{"compound": "NbReGe4", "space_group": "C2/m", "method": "PBEsol", "minimum nearest-neighbour distance [Å]": 2.692}
{"compound": "WTaN2", "space_group": "Cm", "method": "PBEsol", "minimum nearest-neighbour distance [Å]": 1.933}
{"compound": "Cs2O6BrCl", "space_group": "Cm", "method": "PBEsol", "minimum nearest-neighbour distance [Å]": 1.501}
{"compound": "VCsAs2Te7", "space_group": "C2", "method": "PBE", "minimum nearest-neighbour distance [Å]": 2.606}
{"compound": "SnCuAg2", "space_group": "Pm", "method": "PBEsol", "minimum nearest-neighbour distance [Å]": 2.703}
{"compound": "TeSe", "space_group": "C2", "method": "PBE", "minimum nearest-neighbour distance [Å]": 2.633}
{"compound": "MoW4", "space_group": "C2/m", "method": "PBEsol", "minimum nearest-neighbour distance [Å]": 2.724}
{"compound": "Cu3Ni", "space_group": "C2/m", "method": "PBEsol", "minimum nearest-neighbour distance [Å]": 2.484}
{"compound": "ZrTiSi2", "space_group": "P21/m", "method": "PBE", "minimum nearest-neighbour distance [Å]": 2.431}
{"compound": "CoPd", "space_group": "C2/m", "method": "PBEsol", "minimum nearest-neighbour distance [Å]": 2.433}
{"compound": "Ni2PdCo", "space_group": "C2/m", "method": "PBE", "minimum nearest-neighbour distance [Å]": 2.484}
{"compound": "ScInN2", "space_group": "Cm", "method": "PBEsol", "minimum nearest-neighbour distance [Å]": 2.085}
{"compound": "SnPbTl2Te4", "space_group": "C2/m", "method": "PBEsol", "minimum nearest-neighbour distance [Å]": 3.057}
{"compound": "TiGe2O6", "space_group": "C2", "method": "PBE", "minimum nearest-neighbour distance [Å]": 1.754}
{"compound": "Ge2BiSbTe5", "space_group": "Cm", "method": "PBEsol", "minimum nearest-neighbour distance [Å]": 2.735}
{"compound": "Ti2ZrN3", "space_group": "C2/m", "method": "r2SCAN", "minimum nearest-neighbour distance [Å]": 2.115}